DFT results

## chemisorbed oxygen on Ru(0001) dosed at 200 K with 30 L of O2
kinetic Monte Carlo on r²SCAN (our DFT code) results
θ_O: 0.57 ML

## chemisorbed oxygen on Mo(110) dosed at 300 K with 1000 L of O2
kinetic Monte Carlo on PET-MAD (a learned potential) results
θ_O: 0.76 ML

## oxygen on a monolayer of Pt on Ru(0001), after 30 L of O2 at 400 K
kinetic Monte Carlo on r²SCAN (our DFT code) results
θ_O: 0.00 ML

## oxygen on the Ir(111)-supported Pt monolayer following 1000 L O2 exposure at 350 K
kinetic Monte Carlo on BEEF-vdW (Quantum ESPRESSO) results
θ_O: 0.00 ML